Simulation summary

* Sr2CrMn2P2O2 [I4/mmm]: r2SCAN meta-GGA net spin moment 0.00 μB per atom
* CdFe2Te4 [#4]: r2SCAN meta-GGA modulus of rigidity (G) 9 GPa, elastic modulus 25 GPa
* Y2Mn2Te5 [#194]: r²SCAN+rVV10 calculated electronic band gap 0.41 eV
* YCoTiI7 [C2/m]: r²SCAN+U+rVV10 (remark: the magnetic order is undecided) net spin moment 0.10 μB per atom
* FeTa3O6F6 [P-1]: r²SCAN+U+rVV10 K0 32 GPa
* Ni2ZrO4 [#14]: r²SCAN+U calculated electronic band gap 3.54 eV
* TaReB [P-62m]: r2SCAN meta-GGA formation energy per atom -0.61 eV per atom
* AlRhZrO5 [#61]: r2SCAN meta-GGA calculated density 6.10 g/cm³, formation energy with respect to competing phases 67 meV/atom, atomization energy per atom 6.28 eV per atom